According to rev-vdW-DF2, the reaction HCOOH* → HCOO* + H* on Ir(111) precovered with 1.2 (EtCp) per nm² (1.61 nm² cell) has a length of the breaking O-H bond in the transition state of 1.40 Å, an absolute value of the transition-state imaginary frequency, frozen slab of 443 cm^-1, a total net Bader charge of the adsorbed species in the TS geometry of -0.31 e and a zero-point energy correction to the forward activation energy of -0.15 eV.